{"formula": "Au4CuIn", "sg": "P3m1", "xc": "PBEsol", "DOS within ~0.2 eV of E_F [states/eV per atom]": 0.275, "Drude plasma energy ħω_p averaged over directions [eV]": 6.755, "basal-plane Drude plasma energy ħω_p [eV]": 6.701, "Drude plasma energy ħω_p along the c axis [eV]": 6.861, "mean ρ_0 × λ over crystal directions [10⁻¹⁶ Ω m²]": 11.46, "in-plane ρ_0 × λ (⊥ c) [10⁻¹⁶ Ω m²]": 10.92}
{"formula": "ordered Ge0.25Sn0.625Si0.125", "sg": "Cmm2", "case": "-3% (001) biaxial strain", "xc": "PBEsol", "DOS within ~0.2 eV of E_F [states/eV per atom]": 0.116, "E(ε) − E(0) [meV/atom]": 13.15, "half-trace of the in-plane stress tensor (compression negative) [GPa]": -2.432}
{"formula": "Ag5Sc", "sg": "F-43m", "xc": "LDA", "DOS within ~0.2 eV of E_F [states/eV per atom]": 0.581}
{"formula": "S2Se4Ti2Zr", "sg": "C2/m", "xc": "LDA", "DOS within ~0.2 eV of E_F [states/eV per atom]": 0.211}
{"formula": "As2LuMg2", "sg": "P-3m1", "xc": "HSE06", "DOS within ~0.2 eV of E_F [states/eV per atom]": 0.256}
{"formula": "AlS4W", "sg": "Cmmm", "case": "+5.4% shear deformation between [100] and [001]", "xc": "HSE06", "DOS within ~0.2 eV of E_F [states/eV per atom]": 0.442, "E(ε) − E(0) [meV/atom]": 12.06, "shear stress σ_s [GPa]": 3.760}
{"formula": "NbSi4Ti2W", "sg": "Pmm2", "xc": "HSE06", "DOS within ~0.2 eV of E_F [states/eV per atom]": 0.400}
{"formula": "Ti2ZnZr3", "sg": "P4/mmm", "case": "lattice parameters set to MgZr3Ti2 values", "xc": "HSE06", "DOS within ~0.2 eV of E_F [states/eV per atom]": 0.846}
{"formula": "Ca4SbAs", "sg": "P4/mmm", "xc": "AM05", "DOS within ~0.2 eV of E_F [states/eV per atom]": 0.596}
{"formula": "Co2NbZr2", "sg": "Immm", "xc": "rVV10", "DOS within ~0.2 eV of E_F [states/eV per atom]": 0.944}
{"formula": "Ni3Sn", "sg": "P63/mmc", "case": "-0.8% (0001) biaxial strain", "xc": "LDA+SOC", "DOS within ~0.2 eV of E_F [states/eV per atom]": 0.575}
{"formula": "MnTa2", "sg": "P21/m", "xc": "MS-B86bl", "DOS within ~0.2 eV of E_F [states/eV per atom]": 0.820}
{"formula": "Ni3RuY2", "sg": "R-3m", "xc": "r2SCAN", "DOS within ~0.2 eV of E_F [states/eV per atom]": 0.834}
{"formula": "V2IrC", "sg": "R3m", "case": "-0.5% uniaxial strain along [11-20]", "xc": "r2SCAN+SOC", "DOS within ~0.2 eV of E_F [states/eV per atom]": 0.489, "average Fermi velocity [10⁵ m/s]": 3.203}
{"formula": "WRu2Cu", "sg": "Ama2", "xc": "PBEsol", "DOS within ~0.2 eV of E_F [states/eV per atom]": 0.746, "isotropic shear modulus μ (Hill approximation) [GPa]": 117.9, "Young's modulus E in the Hill approximation [GPa]": 312.5, "Poisson's ratio from the Hill-averaged bulk and shear moduli": 0.325, "longitudinal sound velocity v_l (polycrystalline) [km s⁻¹]": 5.718, "S-wave velocity of the polycrystalline material [km s⁻¹]": 2.913}
{"formula": "purple plague (Al2Au)", "sg": "Fm-3m", "case": "+1.2% (001) biaxial strain", "xc": "r2SCAN", "DOS within ~0.2 eV of E_F [states/eV per atom]": 0.295, "average Fermi velocity [10⁵ m/s]": 11.08, "E(ε) − E(0) [meV/atom]": 2.178, "half-trace of the in-plane stress tensor (compression negative) [GPa]": 1.581}
{"formula": "Al3CuNi2", "sg": "Cmmm", "case": "under an applied pressure of 10 GPa", "xc": "PBEsol", "DOS within ~0.2 eV of E_F [states/eV per atom]": 0.257}
{"formula": "C4HfTi4", "sg": "I4/m", "xc": "OFR2", "DOS within ~0.2 eV of E_F [states/eV per atom]": 0.278}
{"formula": "A15 AuTa3", "case": "+1% [001] uniaxial strain", "xc": "PBEsol+SOC", "DOS within ~0.2 eV of E_F [states/eV per atom]": 1.361}
{"formula": "MoNb2Zn", "sg": "P4/mmm", "xc": "M06-SX", "DOS within ~0.2 eV of E_F [states/eV per atom]": 0.242}
{"formula": "Al2MoTi2", "sg": "C2/m", "xc": "PBEsol", "DOS within ~0.2 eV of E_F [states/eV per atom]": 0.688, "isotropic shear modulus μ (Hill approximation) [GPa]": 72.42, "Young's modulus E in the Hill approximation [GPa]": 185.0, "Drude plasma energy ħω_p averaged over directions [eV]": 3.277, "mean ρ_0 × λ over crystal directions [10⁻¹⁶ Ω m²]": 15.30, "Poisson's ratio from the Hill-averaged bulk and shear moduli": 0.277}
{"formula": "MoAl2", "sg": "Cmmm", "case": "on the lattice of TaAl2", "xc": "r2SCAN", "DOS within ~0.2 eV of E_F [states/eV per atom]": 0.715}
{"formula": "TiCu2Ga", "sg": "Fm-3m", "xc": "PBEsol", "DOS within ~0.2 eV of E_F [states/eV per atom]": 0.415, "average Fermi velocity [10⁵ m/s]": 5.004, "Drude plasma energy ħω_p averaged over directions [eV]": 4.738, "mean ρ_0 × λ over crystal directions [10⁻¹⁶ Ω m²]": 11.43}
{"formula": "α-Ta2C", "sg": "P-3m1", "xc": "OFR2", "DOS within ~0.2 eV of E_F [states/eV per atom]": 0.243}